DFT results

Q: What does r2SCAN+rVV10 give for wurtzite ZnO with Li on 4.17% of the cation sites and Ga on 4.17% of the cation sites (stress-free, one quasi-random Zn44Li2Ga2O48 cell)?
A: The volume per cation site is 23.26 Å³, the c/a ratio is 1.609 and the mean internal parameter u is 0.3800.